Simulation summary

Task: estimate the PBEsol result for Pt₃Ag₇ in Pmm2.
Answer: bulk modulus B_0 159 GPa

Task: estimate the PBEsol+D3 result for Ag₂TeI₆ in R3̄.
Answer: bulk modulus B_0 25 GPa

Task: estimate the PET-OMAD-S (machine-learned potential) result for Ti₄GaSn in P6̄m2.
Answer: bulk modulus B_0 123 GPa

Task: estimate the PET-OMat-S (machine-learned potential) result for Ni₃Bi₂Te₂ in C2/m.
Answer: bulk modulus B_0 74 GPa